According to r²SCAN+rVV10, a short-circuited TiN(111)/Hf0.5Zr0.5O2(001)/TiN(111) capacitor with a polar Pca2_1 film and Ti-terminated electrodes (8 cation planes thick, ordered alloy, rock-salt TiN strained to fit the film, abrupt single-domain model, polarization counted from cubic fluorite, polarized from bottom to top, with one added H atom in the top electrode, one per 79 Å², neutral cell, planes counted from the interface that the polarization points away from) (remark: not checked against measurements; the film became distorted at an interface) has a mean Bader charge per cation in cation plane 7 of 2.54 e and a mean Bader charge per cation in cation plane 8 of 1.96 e. According to r²SCAN+rVV10, a shorted capacitor of polar (Pca21) ZrO2 (001) between W(110) electrodes (8 cation planes thick, bcc W strained to fit the film, abrupt single-domain model, polarization counted from cubic fluorite, with 1 O added for each outermost cation at its top interface, polarized toward the top interface, planes counted from the interface that the polarization points away from) (remark: not checked against measurements) has a mean Bader charge per cation in cation plane 7 of 2.68 e and a mean Bader charge per cation in cation plane 8 of 2.58 e. At the r²SCAN+rVV10 level, a short-circuited NbN(111)/Hf0.5Zr0.5O2(001)/NbN(111) capacitor with a polar Pca2_1 film and Nb-terminated electrodes (8 cation planes thick, ordered alloy, rock-salt NbN strained to fit the film, abrupt single-domain model, polarization counted from cubic fluorite, polarized from bottom to top, with one O moved from the film's outermost layer into the electrode at the bottom interface, one per 79 Å², neutral cell, planes counted from the interface that the polarization points away from) (remark: not checked against measurements; an electrode reconstructed; the defect may be spread over several sites) shows a mean Bader charge per cation in cation plane 7 of 2.64 e and a mean Bader charge per cation in cation plane 8 of 2.13 e. At the r²SCAN+rVV10 level, a short-circuited RuO2(100)/HfO2(001)/RuO2(100) capacitor with a polar Pca2_1 film and O-terminated electrodes (8 cation planes thick, rutile RuO2 strained to fit the film, abrupt single-domain model, polarization counted from cubic fluorite, polarized from bottom to top, with one O moved from the film's outermost layer into the electrode at the bottom interface, one per 79 Å², neutral cell, planes counted from the interface that the polarization points away from) (remark: not checked against measurements; an electrode reconstructed) shows a mean Bader charge per cation in cation plane 7 of 2.65 e and a mean Bader charge per cation in cation plane 8 of 2.61 e. According to r²SCAN+rVV10, a short-circuited TaN(111)/Hf0.5Zr0.5O2(001)/TaN(111) capacitor with a polar Pca2_1 film and Ta-terminated electrodes (8 cation planes thick, ordered alloy, rock-salt TaN strained to fit the film, abrupt single-domain model, polarization counted from cubic fluorite, with 1/2 O added and 1/2 H added for each outermost cation at its top interface, polarized away from the top interface, planes counted from the interface that the polarization points away from) (remark: not checked against measurements; an electrode reconstructed) has a mean Bader charge per cation in cation plane 7 of 2.66 e and a mean Bader charge per cation in cation plane 8 of 2.12 e. According to r²SCAN+rVV10, a polar o-phase (Pca21) Hf0.5Zr0.5O2 (111) layer between two grounded Pt (111) contacts (tFE = 8 cation layers, ordered cations, fcc-Pt strained to the FE lattice, abrupt monodomain model, P vs. cubic fluorite, layer 1 at the interface P points away from) (remark: not checked against measurements; an electrode reconstructed) has a mean Bader charge per cation in cation plane 7 of 2.67 e and a mean Bader charge per cation in cation plane 8 of 2.58 e. According to r²SCAN+rVV10, a (001)-oriented polar orthorhombic HfO2 film (space group Pca2_1) between two short-circuited IrAl(110) electrodes (8 cation planes thick, CsCl-type IrAl strained to fit the film, abrupt single-domain model, polarization counted from cubic fluorite, polarized from bottom to top, with one O moved from the film's outermost layer into the electrode at the top interface, one per 79 Å², neutral cell, planes counted from the interface that the polarization points away from) (remark: not checked against measurements) has a mean Bader charge per cation in cation plane 7 of 2.65 e and a mean Bader charge per cation in cation plane 8 of 2.38 e. According to r²SCAN+rVV10, a shorted metal-ferroelectric-metal structure of Pca2_1 Hf0.5Zr0.5O2(001) with Mo(110) as top and bottom electrodes (8 cation planes thick, ordered alloy, bcc Mo strained to fit the film, abrupt single-domain model, polarization counted from cubic fluorite, polarized from bottom to top, with one added O atom in the bottom electrode, one per 79 Å², neutral cell, planes counted from the interface that the polarization points away from) (remark: not checked against measurements) has a mean Bader charge per cation in cation plane 7 of 2.66 e and a mean Bader charge per cation in cation plane 8 of 2.26 e. According to r²SCAN+rVV10, a shorted capacitor of polar (Pca21) Hf0.5Zr0.5O2 (001) on Ti-ended TiN(111) and under Ta-ended TaN(111) (8 cation planes thick, ordered alloy, rock-salt TiN and rock-salt TaN strained to fit the film, abrupt single-domain model, polarization counted from cubic fluorite, polarized toward the top interface, planes counted from the interface that the polarization points away from) (remark: not checked against measurements) has a mean Bader charge per cation in cation plane 7 of 2.66 e and a mean Bader charge per cation in cation plane 8 of 2.16 e. According to r²SCAN+rVV10, the TiN/Al0.67Sc0.33N/TiN stack in short circuit ((0001)-oriented wurtzite film, Ti-terminated (111) electrodes) (8 cation planes thick, ordered alloy with zigzag chains of the rarer cation, rock-salt TiN strained to fit the film, abrupt single-domain model, polarized from bottom to top, with one added H atom in the bottom electrode, one per 55 Å², neutral cell, planes counted from the interface that the polarization points away from) (remark: not checked against measurements; the electrode is strained by up to 5.6%) has a mean Bader charge per cation in cation plane 7 of 2.22 e and a mean Bader charge per cation in cation plane 8 of 1.74 e. At the r²SCAN+rVV10 level, a shorted metal-ferroelectric-metal structure of Pca2_1 Hf0.5Zr0.5O2(001) with Zr(0001) as top and bottom electrodes (8 cation planes thick, ordered alloy, hcp Zr strained to fit the film, abrupt single-domain model, polarization counted from cubic fluorite, polarized from bottom to top, with one O moved from the film's outermost layer into the electrode at the bottom interface, one per 79 Å², neutral cell, planes counted from the interface that the polarization points away from) (remark: not checked against measurements; the electrode is strained by up to 6.6%; an electrode reconstructed) shows a mean Bader charge per cation in cation plane 7 of 2.66 e and a mean Bader charge per cation in cation plane 8 of 2.01 e. According to r²SCAN+rVV10, ferroelectric orthorhombic (Pca2_1) Hf0.5Zr0.5O2(001) sandwiched between short-circuited Si-terminated CoSi2(001) electrodes (8 cation planes thick, ordered alloy, fluorite-type CoSi2 strained to fit the film, abrupt single-domain model, polarization counted from cubic fluorite, with 1/2 N added for each outermost cation at its top interface, polarized toward the top interface, planes counted from the interface that the polarization points away from) (remark: not checked against measurements; the electrode is strained by up to 5.1%) has a mean Bader charge per cation in cation plane 7 of 2.66 e and a mean Bader charge per cation in cation plane 8 of 2.53 e.